- Chevrel-phase Mo6YSe8, cell and coordinates from the r²SCAN meta-GGA: r2SCAN+SOC ballistic conductance per unit area across the (0001) plane 0.226 ×10¹⁵ S/m², ballistic conductance per unit area across the (10-10) plane 0.0864 ×10¹⁵ S/m², ballistic conductance per unit area across the (11-20) plane 0.0872 ×10¹⁵ S/m², ballistic conductance per unit area across the (10-11) plane 0.144 ×10¹⁵ S/m²
- Ir(C2H5)Cl2 adsorbed on the Ir(111) surface: r2SCAN+rVV10//rev-vdW-DF2 (remark: the same calculation in rev-vdW-DF2 missed its lab check; some starts fell apart, so it may be short-lived) energy of formation from Ir(s), CH4(g), HCl(g) and H2(g) 0.03 eV
- the aqueous equilibrium [Pt(NH3)2(H2O)2]²⁺ + NH3 ⇌ [Pt(NH3)3(H2O)]²⁺ + H2O: PBE0-D3(BJ)/SMD//B3LYP-D4 with 12 explicit outer waters (remark: the same calculation in ωB97M-V/SMD missed its lab check; the method's mean absolute error on like measurements is 2.2 log units) common logarithm of the equilibrium binding constant at 25 °C 9.6
- a-Al2O3 (7.2 OH/nm²), reaction O-H* + MoOCl4 → O-MoOCl3* + HCl at a full inhibitor layer of butylphosphonic acid (bound by BuPO3H2 + OH* → PC4H10O3* + H2O; 5.4 per nm²), slab cell with a surface area of 1.11 nm²: HSE06-D3(BJ)//r2SCAN+rVV10 (remark: not checked against measurements; from a constrained structure, not a true saddle; one patch of a glass that a learned potential made; the reference layer relaxed to a lower form; the slab has a lower form) E_TS relative to the separated reactants 8.68 eV, ΔE‡ (from the adsorbed state) 9.26 eV, change in transition-state energy on inhibition, inhibited minus uninhibited, most favourable site on each surface 10.06 eV
- zincblende Si0.5Ge0.5, V_{Si}–H_{i} center, atomically ordered alloy, global-minimum geometry for each charge state q: HSE (remark: it may have changed its form; not checked against measurements) (+1/0) charge transition level above the VBM at -1% strain under uniaxial stress along [110], most favorable defect orientation 0.013 eV
- Ge-H bond cleavage in Ge(SiH3)(OH)2-H (SiGe cluster model) by aqueous OH⁻, associative attack at 1 molar etchant, with 3 more water molecules included explicitly: PBE0-D3(BJ)/SMD//B3LYP-D4 (remark: this method missed its lab check; the change with temperature is unreliable; ωB97M-V's barriers for Ge and SiGe are far above those from measured etch rates) log10 of the Eyring rate constant per bond (s⁻¹) at 80 °C and 1 M etchant -1.2
- single Cu atom adsorbed on clean WC(0001) with W as the outermost layer: RPBE (remark: the same calculation in r2SCAN+rVV10 missed its lab check on barriers) ΔE_hop, easy direction 0.170 eV
- C(CF3)CHC(CF3)OSiO ring adsorbed on Rh(211): rev-vdW-DF2 (remark: this method missed its lab check) E_f vs. HF(g), CH4(g), H2O(g), SiH4(g) and H2(g) 5.12 eV
- amorphous InGaO_x (In/Ga = 1/2), Ga atom (bonded to 5 O; 3.94 Å from the defect) at an O vacancy holding one H (charge -1; as H on metal; the missing O was bonded to 1 In and 3 Ga; nearest metals In at 2.0 Å, Ga at 2.1 Å, Ga at 2.2 Å, Ga at 2.4 Å and Ga at 3.2 Å): r²SCAN (remark: not checked against measurements; a learned potential made the glass; metals trap two of the electrons, and in HSE06 such forms are almost never as stable as charge +1; without the cell's charged background, about 0.2 eV higher per unit of positive charge; with the core hole its sign may differ) initial-state ΔBE(Ga 1s) vs. the Ga mean in the defect-free film 0.11 eV, initial-state gallium 1s core-electron binding energy minus that of the same atom without the defect 0.06 eV
- gaseous Si(NCO)2⁻, doublet, anion of: bis(isocyanato)silicon: ωB97X-D3(BJ) r(Si-N) (center to ligand) 1.821 Å, angle N-Si-N 95 deg
- the reaction H2O* → OH* + H* on Al/Rh-terminated RhAl(110): RPBE//rev-vdW-DF2 (remark: not checked against measurements) energy of reaction with all species adsorbed separately -0.38 eV
- a-Ta2O5 (4.7 OH/nm²), reaction O-H* + Hf(NMe2)4 → O-Hf(NMe2)3* + HNMe2 (Hf(NMe2)4 = tetrakis(dimethylamido)hafnium) at a full inhibitor layer of acetylacetone (enol) (bound by Hacac + OH* → C5H7O2* + H2O; 3.1 per nm²), less one molecule per cell,, 10 Pa gas pressure, 1.27 nm² cell: transition-state theory on optB88-vdW//r2SCAN+rVV10 (remark: not checked against measurements; one patch of a glass that a learned potential made; other bonds change too; the slab has a lower form; with estimated vibrations) log10 of the reverse rate constant in s⁻¹ at 250 °C 8.3, log10 k in s⁻¹ for the product desorption step at 250 °C 12.8, log10 of the reaction probability at 250 °C 0.0
- hydroxylated wurtzite ZnO(0001), with 5.6 bridging OH per nm², (dimethylamino)trimethylsilane adsorbed, 1.08 nm² cell: transition-state theory on HSE06-D3(BJ)//r2SCAN+rVV10 (remark: not checked against measurements; includes a rearrangement of the surface; the polar slab has an unscreened field) molecular desorption activation energy from the local Arrhenius slope at 250 °C 0.82 eV, log10 of the first-order rate constant for molecular desorption in s⁻¹ at 150 °C 9.2, log10 of the first-order rate constant for molecular desorption in s⁻¹ at 250 °C 11.1, log10 of the first-order rate constant for molecular desorption in s⁻¹ at 350 °C 12.4
- a-SiO2 (4.1 OH/nm²), reaction O-H* + Si(NCO)4 → O-Si(NCO)3* + HNCO, slab cell with a surface area of 1.45 nm²: HSE06-D3(BJ)//r2SCAN+rVV10 (remark: not checked against measurements; one patch of a glass that a learned potential made; the slab has a lower form) ΔE, separated reactants → adsorbed products -1.05 eV, reaction energy to the fully separated products, referenced to the separated reactants -0.48 eV, by-product desorption energy 0.58 eV
- indium gallium zinc oxide (InGaZnO4) (P2/m, monoclinic), W_{In}–V_{Zn} center, Ga and Zn ordered in rows, charge +2, spin 1/2, on the In site with 6 O at a mean 2.19 Å, about C1 symmetry, nucleus: Ga with 5 O at 1.87 to 2.18 Å, 1.87 Å from the atom with the most spin: HSE (remark: not fully relaxed) ⁶⁹Ga quadrupolar coupling constant C_Q -12.0 MHz, electric field gradient asymmetry parameter 0.52, local spin population from Voronoi analysis -0.011 electrons, s-orbital spin population in the atom's PAW sphere -0.006 electrons, N_p↑ − N_p↓ in the atom's PAW sphere -0.011 electrons, N_d↑ − N_d↓ in the atom's PAW sphere 0.001 electrons
- bare tungsten(110), reaction Ta(NMe2)5 → Ta(NMe2)4* + NMe2* (Ta(NMe2)5 = pentakis(dimethylamido)tantalum) at a full inhibitor layer of (dimethylamino)trimethylsilane (bound by SiMe3(NMe2) → SiC5H14N* + ½ H2; 2.0 per nm²), 10 Pa gas pressure, 1.48 nm² cell: transition-state theory on optB88-vdW//r2SCAN+rVV10 (remark: not checked against measurements; a product has no bond to the surface, and might desorb; the inhibitors move aside, over an unknown barrier; with estimated vibrations) log10 of the reverse rate constant in s⁻¹ at 250 °C -3.5